Simulation summary

r2SCAN run on Sn3Ni4Sr2Ge in P-4m2, no. 115 finished: unscreened Drude ħω_p = 4.45 eV, minimum Drude plasma frequency over polarization directions = 3.02 eV, energy of the lowest-lying plasmon = 12.88 eV, −Re(ε)/Im(ε) at a wavelength of 633 nm = 0.66, solar energy absorption of an opaque layer = 38 %, visible light transmittance of a 10 nm film = 44 %
r2SCAN run on Zn4Ag8Sc in I4/mmm, no. 139 finished: σ_abs/V for a small spherical nanoparticle in water at λ = 400–700 nm = 21 μm²/μm³, σ_abs/V for a small spherical nanoparticle in water at λ = 700–1350 nm = 3.0 μm²/μm³
r2SCAN run on In3ZnZr2 in Cmmm, no. 65 (remark: metallic, and in good metals electrons carry most of the heat) finished: K/μ = 1.70, longitudinal acoustic velocity = 4.65 km/s, transverse speed of sound = 2.67 km/s, average elastic wave velocity vm = 2.96 km/s, Debye temperature θD = 321 K, minimum lattice thermal conductivity κ_min = 0.73 W/(m K)
r2SCAN+rVV10 run on C12H12Ag2N8Zn in P-421c, no. 114 finished: formation energy relative to the convex hull = 181 meV per atom, cohesive energy of the solid = 4.79 eV/atom, crystallographic density Dx = 2.40 g cm⁻³
r2SCAN run on SrYPt4Si4 in P4mm finished: volume per atom = 17.7 Å³ per atom
r2SCAN run on RhCo2Ti in P4/mmm, no. 123 finished: Co–Co nearest-neighbor distance = 2.52 Å, nearest-neighbour Ti–Rh distance = 2.52 Å
r2SCAN+rVV10 run on Bi2SnTe in P4/nmm, no. 129 finished: electronic DOS at the Fermi energy = 0.14 per eV per atom
r2SCAN+rVV10 shifted to the HSE06 gap run on PaCsP2 in R-3m, no. 166 finished: static refractive index n(0) = 2.97, electronic part of the relative permittivity (εel) = 8.84, index of refraction n for 589 nm light = 4.23, birefringence in the long-wavelength limit = 0.531, Δn(589 nm) = 1.294, direct absorption edge (α = 1 μm⁻¹) = 2.07 eV
r2SCAN run on Ga2InMg in Cmcm, no. 63 finished: ε″ (interband, 0.5 eV) = 61, ε″ (interband, 0.75 eV) = 38, ε″ (interband, 1 eV) = 40, ε″ (interband, 1.25 eV) = 48, ε″ (interband, 1.5 eV) = 41, ε″ (interband, 2 eV) = 39
r2SCAN run on GaNi5B2 in Immm, no. 71 finished: volume per atom = 10.0 Å³ per atom
r2SCAN run on MnCaBaS3 in Pnma, no. 62 finished: stiffness coefficient c44 = 18.0 GPa, stiffness coefficient c55 = 34.0 GPa, stiffness coefficient c66 = 16.6 GPa
r2SCAN run on Al7Ga4Ca3 in C2/m, no. 12 finished: Ca-3d N(EF) per eV per Ca atom = 0.24, Ga-4s N(EF) per eV per Ga atom = 0.027, Ga-4p N(EF) per eV per Ga atom = 0.19, Al-3p N(EF) per eV per Al atom = 0.17
HSE06 run on CoNiMgO4 in Imma, no. 74 finished: largest absolute integrated magnetization in any Ni atomic sphere = 0.89 Bohr magnetons
r2SCAN run on CoIrPd in I4mm finished: on-site magnetic moment m_Co = 2.24 Bohr magnetons, on-site magnetic moment m_Ir = 0.78 Bohr magnetons, on-site magnetic moment m_Pd = 0.37 Bohr magnetons
r2SCAN run on MgFeRh in P4/nmm finished: Fe 3d electron count per atom (filled states) = 6.6, occupied Fe 3d band center relative to the Fermi level = -3.11 eV, Rh 4d electron count per atom (filled states) = 8.6, occupied Rh 4d band center relative to the Fermi level = -2.59 eV
r2SCAN run on Ca2MgAl2 in Immm finished: ε″ (interband, 3 eV) = 6.0, ε″ (interband, 5 eV) = 4.2